First-principles data

| compound | case | method | remark | result |
|---|---|---|---|---|
| amorphous HfO$_{2}$ with a surface F density of 6.7 nm⁻² | reaction F* + Hf(MeCp)2Me(OMe) → OMe* + Hf(MeCp)2MeF (Hf(MeCp)2Me(OMe) = methoxo(methyl)bis(methylcyclopentadienyl)hafnium), surface cell area 1.19 nm² | optB88-vdW//r2SCAN+rVV10 | r2SCAN+rVV10 missed its lab check on barriers; one patch of a glass that a learned potential made; the saddle may be that of another motion; the slab has a lower form | activation barrier (from the adsorbed state) 0.86 eV; transition-state energy (relative to the separated reactants) -1.17 eV |
| Ru(0001) + (2×2)-O_hcp at θ = 1/4 | reaction Hf(MeCp)2Me(OMe) → Hf(MeCp)2(OMe)* + Me* (Hf(MeCp)2Me(OMe) = methoxo(methyl)bis(methylcyclopentadienyl)hafnium), surface cell area 1.01 nm² | r2SCAN+rVV10 | this method missed its lab check on barriers; a lower path may exist; crowded by its periodic images | activation barrier (from the adsorbed state) 0.17 eV; transition-state energy (relative to the separated reactants) -1.75 eV |
| methylated amorphous SiO2 (a model of SiOCH), with 2.8 Si-CH3 and 1.4 OH per nm², carrying the product of O-H* + Ru(acac)2(CO)2 → O-Ru(acac)(CO)2* + Hacac | H2 adsorbed, supercell area 1.45 nm², p$_{gas}$ = 10 Pa | transition-state theory on r2SCAN+rVV10 | not checked against measurements; one patch of a glass that a learned potential made; the slab may have a lower form | log10 of the equilibrium fractional coverage by the intact molecule, ignoring reactions (250 °C) -6.2 |
| clean W(110) | HfCl4 adsorbed on a full inhibitor layer of phenol (bound by phenol → C6H5O* + ½ H2; 2.7 per nm²), surface cell area 1.48 nm² | transition-state theory on rev-vdW-DF2//r2SCAN+rVV10 | not checked against measurements; with estimated vibrations | Arrhenius activation energy of molecular desorption (250 °C) 0.55 eV; log10 of the rate constant of molecular desorption in s⁻¹ (150 °C) 11.3; log10 of the rate constant of molecular desorption in s⁻¹ (250 °C) 12.5 |
| TiN (100), bare | Mo(CO)6 adsorbed on a full inhibitor layer of aniline (bound by aniline → C6H6N* + ½ H2; 4.5 per nm²), less one molecule per cell,, surface cell area 1.78 nm² | transition-state theory on r2SCAN+rVV10 | not checked against measurements; its electronic state is in doubt; with estimated vibrations | Arrhenius activation energy of molecular desorption (250 °C) 0.52 eV; log10 of the prefactor of molecular desorption in s⁻¹ (250 °C) 16.4; log10 of the rate constant of molecular desorption in s⁻¹ (150 °C) 10.1; log10 of the rate constant of molecular desorption in s⁻¹ (250 °C) 11.4; log10 of the rate constant of molecular desorption in s⁻¹ (350 °C) 12.2 |